{"compound": "α-cristobalite SiO2(101) with 4.9 single silanols per nm²", "system": "reaction O-H* + BEt3 → O-BEt2* + C2H6 (first ligand exchange), 1.63 nm² cell", "method": "HSE06-D3(BJ)//r²SCAN+rVV10", "remark": "r2SCAN+rVV10 missed its lab check on barriers", "E_a (from the adsorbed state) [eV]": 0.96, "transition-state energy relative to the separated reactants [eV]": 0.41, "backward activation energy from the adsorbed product complex [eV]": 2.33, "overall ΔE‡ including the desorption step (greatest rise from any state to any that follows it) [eV]": 0.96}
{"compound": "ruthenium at the coincidence-lattice interface between the (111) face of Ir and the (0001) face of Ti", "system": "one solute atom per 1.02 nm², with Ti strained 2.7% and 2.7% to fit a 16:13 surface-cell match at 13.9° rotation", "method": "PBEsol", "remark": "the same calculation in r2SCAN missed its lab check; an idealized interface, with no sites tried inside the Ti; the interface's composition is only metastable; a lower structure may exist; the conductor would break within itself first", "Rice-Wang ΔW_sep per solute, solute retained on the cleaved Ir surface (< 0 embrittling) [eV]": -0.12}